Calculations on Y$_{3}$Zn$_{8}$Ga$_{3}$ (space group Immm, #71) with DFT (r2SCAN) yield a 4p orbital population per Ga atom (occupied states) of 2.8 and a barycentre of the filled part of the Ga 4p band referenced to the Fermi energy of -3.13 eV.
Calculations on C4H16Cl6N2Ti (space group Pnnm) with hybrid DFT (HSE06) yield a theoretical smallest direct band-gap energy E$_{g}$,dir of 3.60 eV and a theoretical band gap in the presence of spin-orbit coupling of 3.59 eV.
With r2SCAN+rVV10, we obtain for empressite (AgTe) an electron effective mass along the b axis of 0.12 m₀, an electron effective mass along a of 0.31 m₀ and an electron m* (∥ c) of 0.74 m₀.
With r2SCAN+rVV10, we obtain for ordered Sr$_{0.5}$Ca$_{0.5}$LaSe$_{2}$ (space group P2/m, #10) a nearest-neighbour Ca–Se distance of 2.99 Å, a nearest-neighbour La–Se distance of 3.03 Å and a nearest-neighbour Sr–Se distance of 3.04 Å.